Computed values

[r²SCAN] Ca11 Ga1 P9 (space group Iba2, No. 45): m_e* = 1.90 m_0
[HSE] BaGeSi (space group P-6m2): calculated band-gap energy = 0.00 eV
[r²SCAN] Ba4 O10 Ru3 (space group Cmce, No. 64): hole effective mass along the c axis = 2.4 m_0, hole effective mass along the a axis = 31 m_0
[r²SCAN] MgV2Ru3 (space group P4/mmm): ε_1 at 633 nm = 13, ε_2 at 633 nm = 53
[r²SCAN] Ga1 O6 Os1 Sr1 (space group P312, No. 149): ΔE to next VB (same spin) = 1.53 eV
[r²SCAN] B24 C1 Li2 (space group P-4n2, No. 118): colour parameter L* = 49, colour parameter a* = 7, b* value = 4, CIELAB chroma C* = 8
[r²SCAN] SrNi2In (space group R3m): cell volume per atom = 21.8 Å3/atom
[r²SCAN] BaCa4Ag5 (space group P4/mmm): ε_1 at 633 nm = -5.5, ε_2 at 633 nm = 11
[r²SCAN] Au1 Ba1 (space group Fm-3m, No. 225): reflectivity for light of wavelength 450 nm = 82 %, reflectivity for light of wavelength 550 nm = 97 %, reflectivity for light of wavelength 633 nm = 78 %, reflectivity for light of wavelength 650 nm = 75 %
[r²SCAN] Bi1 Pd2 Sn1 (space group Pmmn, No. 59): plasma energy ħω_p = 5.61 eV, square root of the mean-square Fermi velocity = 7.17 ×10⁵ m/s, λ × ρ_0 = 12.6 ×10⁻¹⁶ Ω m², smallest intraband plasma frequency = 5.17 eV, max. plasma freq. = 5.94 eV, ρλ product along the best axis = 11.2 ×10⁻¹⁶ Ω m²
[r²SCAN] CoIr2Ge4 (space group C2/m): mean Bader effective charge Q_B of Co = -0.18 e, mean Bader effective charge Q_B of Ir = -0.77 e, mean Bader effective charge Q_B of Ge = 0.43 e
[r²SCAN] Ce1 Ni1 P1 (space group P63/mmc, No. 194): magnetic moment per atom = 0.34 Bohr magnetons per atom